[r2SCAN+D3(BJ)] CeH2P2O6 (P-3m1, #164), two-dimensional crystal, 3 layers: energy of cleavage = 0.29 J/m²
[r2SCAN+rVV10] Li3Lu3Se5S (Cm): hole effective mass mh* harmonically averaged over directions = 0.701 m_e, formation energy referenced to the R-3m phases of LiLuS2 and LiLuSe2 = 3.478 meV/atom
[r2SCAN+SOC] La2AgZn3Ga4 (P-4m2, #115), neutral zinc-site vacancy (VZn) (5-fold site), 30-atom cell, from the pure elements (remark: doubtful: it includes the strain energy of another functional's geometry): defect formation energy = 1.36 eV
[r2SCAN] Y2NiN2 (I4/mmm), (110) surface, 9.7 Å film: surface energy σ = 1.19 J/m²
[PBEsol] Mg3Pd3Ga2 (Cmcm), (110) surface, 7.7 Å film: surface energy σ = 1.17 J/m²
[r2SCAN] MnFe4Ni5 (P4/m, #83), (110) slab, 7.8 Å film: surface energy σ = 2.62 J/m²
[r2SCAN+D3(BJ)] TeSe2 (R-3m), sheet, 2 layers: ionization potential = 5.67 eV
[PBEsol] Cs2Li3GaO4 (Ibam, #72), nitrogen-on-oxygen substitution (NO), 1 in 16: total spin magnetic moment of the cell = 1 μ_B, largest atomic spin magnetic moment = 0.617 μ_B